Calculated properties

scandium trialuminide (Al₃Sc), B step (close-packed, with a triangular microfacet) on the (111) surface, L12 structure, unreconstructed, one layer high, from the vicinal (221) surface with terraces 8.3 Å wide, lowest-energy edge termination in PBEsol at midway chemical potentials, whose least coordinated atom is Sc with 7 neighbours, with 0.33 more Sc atoms per period than the crystal and its terraces would have, for the Sc atom with 7 neighbours within 3.46 Å; DFT (PBEsol); outward displacement from the bulk site (normal to the vicinal surface) 0.00 Å; mean change in its bond lengths from the bulk -0.7 %; centre of its occupied d states (relative to the Fermi level) -1.25 eV
InGaZnO₄ with an amorphous structure, Zn atom (bonded to 4 O; 3.51 Å from the defect) at an O vacancy (charge 0; the missing O was bonded to 1 In and 2 Ga; nearest metals Ga at 1.9 Å, In at 2.2 Å, Ga at 3.0 Å, In at 3.0 Å and Zn at 3.5 Å); DFT (r2SCAN) (remark: not checked against measurements; a learned potential made the glass; includes a lasting rearrangement of the glass; with the core hole its sign may differ); initial-state Zn 1s binding-energy shift (relative to its element's mean in the defect-free film) 0.11 eV; initial-state Zn 1s binding-energy shift (relative to the same atom without the defect) 0.21 eV